DFT results

SmAgF4 (space group I41/amd) by DFT-r2SCAN => ΔE for F2 release 4.15 eV per molecule, mass loss as F2 in the first decomposition step 1.7 %